Computed values

[r2SCAN meta-GGA] monoclinic Li2Yb5O4(BO3)3 [P21/m, monoclinic]: density-of-states mass of conduction electrons = 21 mₑ, effective density of states at the conduction band edge at 300 K = 2.4e+21 cm⁻³, energy of the next same-spin conduction band above the lowest conduction band = 0.00 eV, E_CBM(opposite spin) − E_CBM = 0.04 eV, effective mass of holes = 19 mₑ, hole density-of-states effective mass = 7.9 mₑ
[r2SCAN+rVV10] tetragonal ordered Cs2Te0.5S0.5 [P4/mmm, tetragonal]: density-of-states mass of conduction electrons = 0.37 mₑ, effective density of states at the conduction band edge at 300 K = 5.7e+18 cm⁻³, energy offset of the second conduction band from the first = 0.48 eV, effective mass of holes = 2.8 mₑ, hole density-of-states effective mass = 5.5 mₑ, Nv at 300 K = 3.3e+20 cm⁻³
[r2SCAN meta-GGA] rhombohedral GdBe3As3 [R-3, rhombohedral]: density-of-states mass of conduction electrons = 1.7 mₑ, effective density of states at the conduction band edge at 300 K = 5.7e+19 cm⁻³, energy of the next same-spin conduction band above the lowest conduction band = 0.27 eV, effective mass of holes = 0.35 mₑ, hole density-of-states effective mass = 0.63 mₑ, Nv at 300 K = 1.2e+19 cm⁻³
[r2SCAN+rVV10] triclinic C12H28Cs2MgN12O22 [P-1, triclinic]: density-of-states mass of conduction electrons = 4.5 mₑ, effective density of states at the conduction band edge at 300 K = 2.4e+20 cm⁻³, energy offset of the second conduction band from the first = 0.12 eV, effective mass of holes = 21 mₑ, hole density-of-states effective mass = 9.7 mₑ, Nv at 300 K = 7.5e+20 cm⁻³
[r2SCAN+U] monoclinic Li4NiNbO6 [C2, monoclinic]: density-of-states mass of conduction electrons = 4.4 mₑ, effective density of states at the conduction band edge at 300 K = 2.3e+20 cm⁻³, energy of the next same-spin conduction band above the lowest conduction band = 1.49 eV, effective mass of holes = 3.0 mₑ, hole density-of-states effective mass = 3.6 mₑ, Nv at 300 K = 1.7e+20 cm⁻³
[r2SCAN meta-GGA] triclinic ordered AgCd0.5Zn0.5F4 [P-1, triclinic]: density-of-states mass of conduction electrons = 6.8 mₑ, effective density of states at the conduction band edge at 300 K = 4.5e+20 cm⁻³, energy of the next same-spin conduction band above the lowest conduction band = 0.08 eV, effective mass of holes = 5.0 mₑ, hole density-of-states effective mass = 9.9 mₑ, Nv at 300 K = 7.8e+20 cm⁻³
[r2SCAN+U] monoclinic Cd2Mn3O8 [C2/m, monoclinic]: density-of-states mass of conduction electrons = 3.2 mₑ, effective density of states at the conduction band edge at 300 K = 1.4e+20 cm⁻³, energy of the next same-spin conduction band above the lowest conduction band = 0.04 eV, E_CBM(opposite spin) − E_CBM = 0.59 eV, effective mass of holes = 3.4 mₑ, hole density-of-states effective mass = 3.3 mₑ
[r2SCAN+U] tetragonal NdCdCr2O8 [I-4m2, tetragonal]: density-of-states mass of conduction electrons = 1.7 mₑ, effective density of states at the conduction band edge at 300 K = 5.6e+19 cm⁻³, energy of the next same-spin conduction band above the lowest conduction band = 0.28 eV, effective mass of holes = 23 mₑ, hole density-of-states effective mass = 15 mₑ, Nv at 300 K = 1.5e+21 cm⁻³
[r2SCAN meta-GGA] monoclinic Li2Ag2HgF6 [C2/m, monoclinic]: density-of-states mass of conduction electrons = 0.53 mₑ, effective density of states at the conduction band edge at 300 K = 9.6e+18 cm⁻³, energy offset of the second conduction band from the first = 4.07 eV, effective mass of holes = 3.4 mₑ, hole density-of-states effective mass = 14 mₑ, Nv at 300 K = 1.3e+21 cm⁻³
[r2SCAN meta-GGA] tetragonal YAgMo2O8 [I-4m2, tetragonal]: density-of-states mass of conduction electrons = 1.1 mₑ, effective density of states at the conduction band edge at 300 K = 2.9e+19 cm⁻³, energy offset of the second conduction band from the first = 0.41 eV, effective mass of holes = 2.5 mₑ, hole density-of-states effective mass = 2.2 mₑ, Nv at 300 K = 8.3e+19 cm⁻³
[r2SCAN+rVV10] Rb2PaOCl5 [I4mm]: density-of-states mass of conduction electrons = 27 mₑ, effective density of states at the conduction band edge at 300 K = 3.6e+21 cm⁻³, energy offset of the second conduction band from the first = 0.20 eV, effective mass of holes = 8.5 mₑ, hole density-of-states effective mass = 13 mₑ, Nv at 300 K = 1.2e+21 cm⁻³
[r2SCAN+U] rhombohedral KU2(PO4)3 [R-3c, rhombohedral]: density-of-states mass of conduction electrons = 6.1 mₑ, effective density of states at the conduction band edge at 300 K = 3.7e+20 cm⁻³, energy of the next same-spin conduction band above the lowest conduction band = 0.00 eV, E_CBM(opposite spin) − E_CBM = 0.83 eV, hole density-of-states effective mass = 15 mₑ, Nv at 300 K = 1.4e+21 cm⁻³
[r2SCAN meta-GGA] orthorhombic KAgPu2S4 [Cmcm, orthorhombic]: density-of-states mass of conduction electrons = 6.3 mₑ, effective density of states at the conduction band edge at 300 K = 4e+20 cm⁻³, energy of the next same-spin conduction band above the lowest conduction band = 0.00 eV, effective mass of holes = 3.2 mₑ, hole density-of-states effective mass = 2.9 mₑ, Nv at 300 K = 1.2e+20 cm⁻³
[r2SCAN meta-GGA] tetragonal BaSrTiO4 [I4mm, tetragonal]: density-of-states mass of conduction electrons = 2.0 mₑ, effective density of states at the conduction band edge at 300 K = 7.1e+19 cm⁻³, energy offset of the second conduction band from the first = 0.80 eV, effective mass of holes = 2.1 mₑ, hole density-of-states effective mass = 7.0 mₑ, Nv at 300 K = 4.7e+20 cm⁻³
[r2SCAN+rVV10] monoclinic CsKMgBr4 [P21/m, monoclinic]: density-of-states mass of conduction electrons = 0.36 mₑ, effective density of states at the conduction band edge at 300 K = 5.5e+18 cm⁻³, energy offset of the second conduction band from the first = 1.56 eV, effective mass of holes = 1.5 mₑ, hole density-of-states effective mass = 5.1 mₑ, Nv at 300 K = 2.9e+20 cm⁻³
[r2SCAN+rVV10] trigonal Sc3SeI4Cl3 [P3m1, trigonal]: density-of-states mass of conduction electrons = 6.1 mₑ, effective density of states at the conduction band edge at 300 K = 3.8e+20 cm⁻³, energy offset of the second conduction band from the first = 0.00 eV, effective mass of holes = 1.4 mₑ, hole density-of-states effective mass = 2.8 mₑ, Nv at 300 K = 1.2e+20 cm⁻³
[r2SCAN+U] triclinic MgV2O2F6 [P1, triclinic]: density-of-states mass of conduction electrons = 4.9 mₑ, effective density of states at the conduction band edge at 300 K = 2.7e+20 cm⁻³, energy of the next same-spin conduction band above the lowest conduction band = 0.87 eV, E_CBM(opposite spin) − E_CBM = 0.86 eV, effective mass of holes = 26 mₑ, hole density-of-states effective mass = 18 mₑ
[r2SCAN meta-GGA] trigonal AgSb(PO4)2 [P-3, trigonal]: density-of-states mass of conduction electrons = 0.55 mₑ, effective density of states at the conduction band edge at 300 K = 1e+19 cm⁻³, energy offset of the second conduction band from the first = 1.61 eV, effective mass of holes = 4.8 mₑ, hole density-of-states effective mass = 8.1 mₑ, Nv at 300 K = 5.8e+20 cm⁻³
[r2SCAN meta-GGA] monoclinic LiAcNbN3 [C2/c, monoclinic]: density-of-states mass of conduction electrons = 0.57 mₑ, effective density of states at the conduction band edge at 300 K = 1.1e+19 cm⁻³, energy offset of the second conduction band from the first = 0.92 eV, effective mass of holes = 1.1 mₑ, hole density-of-states effective mass = 1.2 mₑ, Nv at 300 K = 3.2e+19 cm⁻³
[r2SCAN+rVV10] CsAgPuBr5 [C2/c]: density-of-states mass of conduction electrons = 11 mₑ, effective density of states at the conduction band edge at 300 K = 9e+20 cm⁻³, energy of the next same-spin conduction band above the lowest conduction band = 0.00 eV, E_CBM(opposite spin) − E_CBM = 1.68 eV, hole density-of-states effective mass = 19 mₑ, Nv at 300 K = 2e+21 cm⁻³
[r2SCAN meta-GGA] orthorhombic Ca5Sn2P6 [Pbam, orthorhombic]: density-of-states mass of conduction electrons = 0.28 mₑ, effective density of states at the conduction band edge at 300 K = 3.7e+18 cm⁻³, energy offset of the second conduction band from the first = 0.30 eV, effective mass of holes = 0.52 mₑ, hole density-of-states effective mass = 1.2 mₑ, Nv at 300 K = 3.2e+19 cm⁻³
[r2SCAN+U] Na4Mn2O5 [Fddd]: density-of-states mass of conduction electrons = 6.5 mₑ, effective density of states at the conduction band edge at 300 K = 4.1e+20 cm⁻³, energy of the next same-spin conduction band above the lowest conduction band = 0.00 eV, effective mass of holes = 7.9 mₑ, hole density-of-states effective mass = 16 mₑ, Nv at 300 K = 1.6e+21 cm⁻³
[r2SCAN meta-GGA] monoclinic SrAg2ZnF6 [P21/c, monoclinic]: density-of-states mass of conduction electrons = 0.49 mₑ, effective density of states at the conduction band edge at 300 K = 8.7e+18 cm⁻³, energy offset of the second conduction band from the first = 2.11 eV, effective mass of holes = 9.7 mₑ, hole density-of-states effective mass = 9.5 mₑ, Nv at 300 K = 7.4e+20 cm⁻³
[r2SCAN meta-GGA] monoclinic MnGeOTe [P21/m, monoclinic]: density-of-states mass of conduction electrons = 1.3 mₑ, effective density of states at the conduction band edge at 300 K = 3.8e+19 cm⁻³, energy of the next same-spin conduction band above the lowest conduction band = 0.00 eV, effective mass of holes = 0.37 mₑ, hole density-of-states effective mass = 0.73 mₑ, Nv at 300 K = 1.6e+19 cm⁻³
[r2SCAN+rVV10] PaCl4F [I4/m]: density-of-states mass of conduction electrons = 37 mₑ, effective density of states at the conduction band edge at 300 K = 5.6e+21 cm⁻³, energy offset of the second conduction band from the first = 0.17 eV, effective mass of holes = 4.9 mₑ, hole density-of-states effective mass = 8.4 mₑ, Nv at 300 K = 6.1e+20 cm⁻³
[r2SCAN+rVV10] RbLaS2 [R-3m]: density-of-states mass of conduction electrons = 1.6 mₑ, effective density of states at the conduction band edge at 300 K = 5e+19 cm⁻³, energy offset of the second conduction band from the first = 1.17 eV, effective mass of holes = 1.7 mₑ, hole density-of-states effective mass = 3.3 mₑ, Nv at 300 K = 1.5e+20 cm⁻³
[r2SCAN+rVV10] K2Hf2S5 [C2/c]: density-of-states mass of conduction electrons = 1.4 mₑ, effective density of states at the conduction band edge at 300 K = 4.1e+19 cm⁻³, energy offset of the second conduction band from the first = 0.08 eV, effective mass of holes = 2.6 mₑ, hole density-of-states effective mass = 3.7 mₑ, Nv at 300 K = 1.8e+20 cm⁻³
[r2SCAN+rVV10] monoclinic NaTlHgS2 [C2/m, monoclinic]: density-of-states mass of conduction electrons = 0.66 mₑ, effective density of states at the conduction band edge at 300 K = 1.3e+19 cm⁻³, energy offset of the second conduction band from the first = 0.69 eV, effective mass of holes = 0.80 mₑ, hole density-of-states effective mass = 2.8 mₑ, Nv at 300 K = 1.2e+20 cm⁻³
[r2SCAN+rVV10] C5H4ClNO3S [P21/c]: density-of-states mass of conduction electrons = 2.4 mₑ, effective density of states at the conduction band edge at 300 K = 9.1e+19 cm⁻³, energy offset of the second conduction band from the first = 0.00 eV, effective mass of holes = 25 mₑ, hole density-of-states effective mass = 19 mₑ, Nv at 300 K = 2e+21 cm⁻³
[r2SCAN meta-GGA] Sr3Al2O6 [I4/mmm]: density-of-states mass of conduction electrons = 0.69 mₑ, effective density of states at the conduction band edge at 300 K = 1.4e+19 cm⁻³, energy offset of the second conduction band from the first = 1.66 eV, effective mass of holes = 1.1 mₑ, hole density-of-states effective mass = 2.2 mₑ, Nv at 300 K = 8.1e+19 cm⁻³
[r2SCAN+rVV10] rhombohedral FrBiPo2 [R-3m, rhombohedral]: density-of-states mass of conduction electrons = 0.12 mₑ, effective density of states at the conduction band edge at 300 K = 1.1e+18 cm⁻³, energy offset of the second conduction band from the first = 1.31 eV, effective mass of holes = 0.89 mₑ, hole density-of-states effective mass = 4.5 mₑ, Nv at 300 K = 2.4e+20 cm⁻³
[r2SCAN+U] monoclinic CuMgMn3O8 [C2/m, monoclinic]: density-of-states mass of conduction electrons = 4.2 mₑ, effective density of states at the conduction band edge at 300 K = 2.2e+20 cm⁻³, energy of the next same-spin conduction band above the lowest conduction band = 0.04 eV, E_CBM(opposite spin) − E_CBM = 0.51 eV, effective mass of holes = 2.7 mₑ, hole density-of-states effective mass = 2.6 mₑ